Crystal; Symmetry; System; Method; Remark; Mean change in bond length on relaxing from the ideal cut [%]; Largest distance between nuclei across the wire [Å]
OsAl; Pm-3m, #221; unsupported Ø 0.57 nm nanowire with [110] axial orientation, made, 8 atoms per repeat, as Al4Os4; r²SCAN; partly reconstructed from the ideal cut; 0.4; 4.1
RuAl; Pm-3m, #221; unsupported Ø 1.83 nm nanowire with [110] axial orientation, made, 84 atoms per repeat, as Al42Ru42; r²SCAN; magnetic here, unlike the bulk, perhaps spuriously; -0.8; 17.6